First-principles data

- substrate-free film of 7 cation planes cut parallel to (100) from a halite-type MgO crystal (Fm-3m), bare 3×3 supercell of 79 Å² with 1 Sr substituting for Mg, dopants in the surface cation layer: r2SCAN on r2SCAN+rVV10 geometries (remark: the same calculation in r2SCAN+rVV10 missed its lab check) segregation energy from the film's middle (negative if favorable) -2.793 eV per Sr